{"compound": "short-circuited TiB2(0001)/Pca2_1-Hf0.5Zr0.5O2(001)/TiB2(0001) heterostructure with each electrode terminated by its Ti plane", "system": "8-cation-plane slab with ordered cations, TiB2 in the AlB2 structure epitaxially strained to the slab, atomically abrupt contacts, no domain walls, zero of polarization at cubic fluorite", "method": "r2SCAN+rVV10", "remark": "this method missed its lab check; a band edge is near the Fermi level in r2SCAN+rVV10, so carriers may spill into the film; includes any change in the interface's bonding", "λ_eff [angstrom]": 0.067}